Computed values

Formula; Space group; Functional; Mean distance from Cr to its 6 nearest neighbours [Å]
Cr₂VCs₃F₁₂; Amm2, orthorhombic; PBEsol; 1.914